Computed values

Formula & Symmetry & Method & Result \\
\hline
C13H12N4O4 & P21 & r²SCAN+rVV10 shifted to the HSE06 gap & refractive index (589 nm, 26° from c) 1.72; refractive index nb at 589 nm 1.93; refractive index at 589 nm in a direction 22° from the a axis 2.32 \\
CsMnMo2O8 & C2/m, no. 12 & r²SCAN+U shifted to the HSE06 gap & n(589 nm) nearly ⊥ bc 1.84; refractive index (589 nm, 8° from c) 1.89; refractive index nb at 589 nm 1.90 \\
Cu2Zn(SO3)2·2H2O & P21/c, no. 14 & r²SCAN shifted to the HSE06 gap & refractive index (589 nm, 52° from c) 1.78; refractive index at 589 nm in a direction 19° from the a axis 1.79; refractive index nb at 589 nm 1.86 \\
Br6CeTe4 & C2/m, no. 12 & r²SCAN+rVV10 shifted to the HSE06 gap & refractive index nb at 589 nm 2.34; 589 nm index of refraction with vibration direction nearly normal to (001) 2.24; refractive index at 589 nm in a direction 4° from the a axis 2.67 \\
Ag2Br6CdNa2 & C2/m, no. 12 & r²SCAN+rVV10 shifted to the HSE06 gap & refractive index at 589 nm in a direction 24° from the a axis 2.00; refractive index (589 nm, 44° from c) 2.03; refractive index nb at 589 nm 2.03 \\
CaMn2HfO6 & R3 & r²SCAN+U shifted to the HSE06 gap & n⊥c (λ = 589 nm) 2.95; refractive index n in the crystallographic c direction at λ = 589 nm 3.29 \\
CoO7Sr3Ta & Aea2, no. 41 & r²SCAN+U shifted to the HSE06 gap & refractive index na at 589 nm 2.16; refractive index nb at 589 nm 2.16; refractive index n in the crystallographic c direction at λ = 589 nm 2.07 \\
RbPb & I41/acd & r²SCAN shifted to the HSE06 gap & n⊥c (λ = 589 nm) 3.88; refractive index n in the crystallographic c direction at λ = 589 nm 3.65 \\
F5MgPu & C2/c, no. 15 & r²SCAN shifted to the HSE06 gap & refractive index nb at 589 nm 1.46; refractive index (589 nm, 8° from c) 1.47; n(589 nm) nearly ⊥ bc 1.48 \\
Br4CaPb & C2/m, no. 12 & r²SCAN+rVV10 shifted to the HSE06 gap & n(589 nm) nearly ⊥ bc 2.01; refractive index nb at 589 nm 2.09; refractive index (589 nm, 8° from c) 2.11 \\
BiCa2NbO6 & Cmc21, no. 36 & r²SCAN shifted to the HSE06 gap & refractive index na at 589 nm 2.04; refractive index nb at 589 nm 1.99; refractive index n in the crystallographic c direction at λ = 589 nm 2.09 \\
KLiCu2Se2 & P-3m1 & r²SCAN shifted to the HSE06 gap & n⊥c (λ = 589 nm) 3.06; refractive index n in the crystallographic c direction at λ = 589 nm 2.45 \\